Crystal, Symmetry, Case, observed, Functional, Remark, Result
BaSr2La, P4/mmm, -, -, LDA, -, DOS within ~0.2 eV of EF 1.522 states/eV per atom; average Fermi velocity 1.939 10⁵ m/s
PdPt3Zn4, P4/mmm, -, -, N12, -, DOS within ~0.2 eV of EF 0.190 states/eV per atom
BaLa2Ag3, P4/mmm, -, -, r2SCAN, -, DOS within ~0.2 eV of EF 0.861 states/eV per atom; isotropically averaged Drude plasma energy 4.223 eV; basal-plane Drude plasma energy ħω_p 4.608 eV; unscreened plasma frequency along c 3.322 eV; ρ × λ (directional average) 13.45 10⁻¹⁶ Ω m²; basal-plane ρλ 11.47 10⁻¹⁶ Ω m²
HfZrRu2Sb2, P-4m2, "ε_[110] = +1.2%, uniaxial", -, HSE06, -, DOS within ~0.2 eV of EF 1.013 states/eV per atom; E_strain 1.343 meV per atom; axial stress under uniaxial loading (tensile positive) 1.836 GPa
Ti3Mo3Ge2Si, P-62m, "ε_[0001] = -2%, uniaxial", -, r2SCAN, -, DOS within ~0.2 eV of EF 0.705 states/eV per atom; E_strain 4.260 meV per atom; axial stress under uniaxial loading (tensile positive) -4.585 GPa
ScPtCu, I4mm, -, -, PBEsol, -, DOS within ~0.2 eV of EF 0.534 states/eV per atom; average Fermi velocity 4.265 10⁵ m/s; arithmetic mean of the Voigt and Reuss shear moduli 38.18 GPa; E_VRH 105.2 GPa; single-crystal elastic constant C11 157.4 GPa; single-crystal elastic constant C12 145.6 GPa
Y2Rh3Al, R-3m, -, -, LAK, -, DOS within ~0.2 eV of EF 0.425 states/eV per atom
VPt3Zn2, P4/mmm, -, -, AM05, -, DOS within ~0.2 eV of EF 0.508 states/eV per atom
MgYAl4, Immm, -, -, WC, -, DOS within ~0.2 eV of EF 0.365 states/eV per atom
Na2NiZnO4, P2/m, -, -, SOGGA, -, DOS within ~0.2 eV of EF 0.391 states/eV per atom
VIr2Zn, P4/mmm, -, -, vdW-DF-C09, -, DOS within ~0.2 eV of EF 0.754 states/eV per atom; average Fermi velocity 4.973 10⁵ m/s
Ta2NbIr, P42/mmc, -, -, r2SCAN, -, DOS within ~0.2 eV of EF 0.416 states/eV per atom
rock-salt InAs, Fm-3m, +1% isotropic strain within the (001) plane, -, r²SCAN+SOC, -, DOS within ~0.2 eV of EF 0.551 states/eV per atom; average Fermi velocity 7.613 10⁵ m/s; E_strain 2.450 meV per atom; mean in-plane stress σ∥ (positive = tensile) 1.634 GPa
ordered AlP0.75As0.25, R-3m, -, -, SOGGA, -, DOS within ~0.2 eV of EF 0.296 states/eV per atom
D022 TaAl3, I4/mmm, -, -, PBEsol, -, DOS within ~0.2 eV of EF 0.169 states/eV per atom; average Fermi velocity 3.278 10⁵ m/s
anti-CdI2-type Ta2C, -, +0.8% isotropic strain within the (11-20) plane, -, SCAN+rVV10, -, DOS within ~0.2 eV of EF 0.230 states/eV per atom; E_strain 2.935 meV per atom; mean in-plane stress σ∥ (positive = tensile) 4.330 GPa
LaTiSi3, P63/mmc, -, -, r2SCAN, doubtful, DOS within ~0.2 eV of EF 0.251 states/eV per atom
BePbSb2, I-42d, +2% isotropic strain within the (100) plane, -, PBEsol, -, DOS within ~0.2 eV of EF 0.153 states/eV per atom; E_strain 4.443 meV per atom; mean in-plane stress σ∥ (positive = tensile) 1.244 GPa
TaCu2, P6/mmm, -, -, r2SCAN, -, DOS within ~0.2 eV of EF 0.318 states/eV per atom; average Fermi velocity 5.471 10⁵ m/s; isotropically averaged Drude plasma energy 4.852 eV; basal-plane Drude plasma energy ħω_p 2.684 eV; unscreened plasma frequency along c 7.497 eV; ρ × λ (directional average) 14.90 10⁻¹⁶ Ω m²
B2 CoFe, Pm-3m, +1.2% isotropic strain within the (110) plane, "unstrained CoFe (Pm-3m): ordered moment = 2.9 μB (for Fe, ordered alloy, neutron diffraction and magnetometer)", HSE06, -, DOS within ~0.2 eV of EF 0.127 states/eV per atom; spin polarization near the Fermi level 82.51 %; maximum local spin moment 3.349 Bohr magnetons; E_strain 3.682 meV per atom; mean in-plane stress σ∥ (positive = tensile) 4.373 GPa
AgCu, Pm-3m, in the unit cell of PdCu, -, AM05+SOC, -, DOS within ~0.2 eV of EF 0.274 states/eV per atom; average Fermi velocity 12.76 10⁵ m/s
B11 TiAg, -, -, -, LDA, -, DOS within ~0.2 eV of EF 0.519 states/eV per atom; average Fermi velocity 3.668 10⁵ m/s
Zr2CoNi, P21/m, at 8 GPa, -, HSE06, -, DOS within ~0.2 eV of EF 0.591 states/eV per atom
TiMoSSe3, P3m1, "(0001) biaxial strain, ε∥ = +1.6%, ε⊥ = 0", -, HSE06+D3(BJ), -, DOS within ~0.2 eV of EF 0.174 states/eV per atom; E_strain 7.100 meV per atom; mean in-plane stress σ∥ (positive = tensile) 3.598 GPa